Calculated properties

Crystal	Method	Remark	Ea,fwd (from the adjacent pre-TS minimum) [eV]	Ea,rev from the local minimum directly following the TS [eV]
splitting of CH3C(CH2)N* into CH3C(CH)N* and H* on the NiSi(010) facet	non-spin-polarized r²SCAN+rVV10//rev-vdW-DF2	the same calculation in rev-vdW-DF2 missed its lab check; these minima needn't be the lowest	0.806	0.450
dissociation of adsorbed AlHF into adsorbed AlF and H on Pt(111)	non-spin-polarized r²SCAN+rVV10//rev-vdW-DF2	the same calculation in rev-vdW-DF2 missed its lab check; these minima needn't be the lowest	0.074	1.590
the reaction MoO(OH)Cl2* → MoO2Cl2* + H* on tetragonal MoSi2(110)	non-spin-polarized r²SCAN+rVV10//rev-vdW-DF2	the same calculation in rev-vdW-DF2 missed its lab check; these minima needn't be the lowest	0.980	0.426
splitting of HfH(NH)* into Hf(NH)* and H* on the HfN(100) facet	non-spin-polarized r²SCAN+rVV10//rev-vdW-DF2	the same calculation in rev-vdW-DF2 missed its lab check; these minima needn't be the lowest	1.105	0.254